Crystal & System & Theory & Remark & Result \\
\hline
amorphous multicomponent oxide with In, Ga and Zn cations in a mole ratio of 1:3:6 & nearest metal to an H on metal at an O vacancy holding two H (charge +2) & LAK ΔSCF on r2SCAN geometries & not checked against measurements; a learned potential made the glass; some sites aren't minima in HSE06; some sites include a lasting rearrangement of the glass & 1σ spread of the Ga 2p core-level binding-energy shift over 6 sites where that atom is Ga 0.21 eV \\
amorphous form of Ga$_{2}$O$_{3}$ & metal with a share of the trapped electrons at interstitial H (charge -1; with two electrons trapped on metals) & LAK ΔSCF on r2SCAN geometries & not checked against measurements; a learned potential made the glass; some sites may ionize in a larger cell; most sites include a lasting rearrangement of the glass & 1σ spread of the Ga 2p core-level binding-energy shift over 60 sites where that atom is Ga 0.33 eV \\